aluminum nitride, Li_Al-Ga_Al complex, charge 0, spin 1, about Cs symmetry, nucleus: Al with 4 N at 1.87 to 1.92 Å, 1.92 Å from the atom with the most spin by DD-PBE0 on HSE06 geometries (remark: the isotropic part lacks core polarization) -> isotropic hyperfine parameter a for ²⁷Al -11.8 MHz, ²⁷Al dipolar hyperfine coupling b (A_∥ = a_iso + 2b) 0.63 MHz
α-Al2O3 (R-3c), Zn on Al's site next to interstitial H, charge +2, spin 1, about C1 symmetry, nucleus: Al with 6 O at 1.83 to 2.02 Å, 2.0 Å from the atom with the most spin by PBEsol on HSE06 geometries (remark: the isotropic part lacks core polarization) -> isotropic hyperfine parameter a for ²⁷Al -11.1 MHz, ²⁷Al dipolar hyperfine coupling b (A_∥ = a_iso + 2b) -0.32 MHz